Ru6IrAg (P4/mmm), neutral V_Ag, 32-site supercell; r2SCAN; DOS within ~0.4 eV of EF: 1.217 states/eV per atom
V6GeSb (Pm-3), Si_Ge, on 1 of 4 sublattice sites; r2SCAN; DOS within ~0.4 eV of EF: 1.062 states/eV per atom
CrTi2Ge2 (P4/mbm), W_Ti, on 1 of 12 sublattice sites; PBEsol; DOS within ~0.4 eV of EF: 0.666 states/eV per atom
LaPtPdIn (R3m), Ag_In, on 1 of 8 sublattice sites; r2SCAN; DOS within ~0.4 eV of EF: 0.454 states/eV per atom
Hf2PdCu (P4/mmm), Mo substituting for Hf, 1 in 16; GAM; DOS within ~0.4 eV of EF: 0.887 states/eV per atom
Hf3Zr2V3N8 (R3m), C substituting for N (site 3 of 8), 12.5% C; GAM (remark: doubtful: the cell's symmetry or starting geometry may have kept it from a lower structure); DOS within ~0.4 eV of EF: 0.580 states/eV per atom
NbVW2 (F-43m); BLYP; DOS within ~0.4 eV of EF: 0.831 states/eV per atom
Si3GeSn2 (P3m1), neutral Si-on-Sn antisite (site 4 of 4), 36-atom cell; r²SCAN+SOC; DOS within ~0.4 eV of EF: 0.164 states/eV per atom
MgSn2 (R32), neutral Sn vacancy (next to 6 Mg and 6 Sn), 24-atom cell; HSE06 (remark: doubtful); DOS within ~0.4 eV of EF: 0.429 states/eV per atom
Si8CGe7 (Pm), Ga_Si (site 4 of 8), x_Ga = 12.5%; WC; DOS within ~0.4 eV of EF: 0.159 states/eV per atom
CaY2Au2CuIn3 (Cm), Li_Au, on 1 of 6 sublattice sites; LDA; DOS within ~0.4 eV of EF: 0.512 states/eV per atom
Ti5Al11 (P4mm), Zn_Al (site 7 of 7), on 1 of 22 sublattice sites; OFR2; DOS within ~0.4 eV of EF: 0.469 states/eV per atom
Y2Fe3Al (P63/mmc); HSE06 (remark: doubtful: the cells may be in different spin or electronic states, so their differences needn't come from the stated change); DOS within ~0.4 eV of EF: 0.569 states/eV per atom; DOS spin polarization near EF: -28.10 %; largest single-site spin moment (m_max): 2.810 μ_B
Ti4AgIn3 (Fmmm), Cd_In (next to 4 Ag and 8 Ti), on 1 of 12 sublattice sites; optB88-vdW; DOS within ~0.4 eV of EF: 1.061 states/eV per atom
Sr2PtZn3Ga4 (P-4m2), neutral Pt-on-Zn antisite (5-fold site), 30-atom cell; BEEF-vdW; DOS within ~0.4 eV of EF: 0.438 states/eV per atom
VW4Si10 (Fmmm), neutral Vac_W (site 2 of 2), 45-site supercell; PBEsol; DOS within ~0.4 eV of EF: 0.253 states/eV per atom